At the r2SCAN+rVV10 level, octafluorocyclobutane adsorbed on fluorinated α-Al2O3(0001), with 15.3 bridging F per nm² (coverage 0.73 per nm², intact) shows a shortest nonbonded distance from adsorbate F to surface F of 2.77 Å.

At the r2SCAN+rVV10 level, atomic F adsorbed on fluorinated rutile GeO2(110), with 5.6 terminal F and 5.6 bridging F per nm² (surface concentration 0.93E14 cm-2) shows a shortest nonbonded distance from adsorbate F to surface F of 2.20 Å.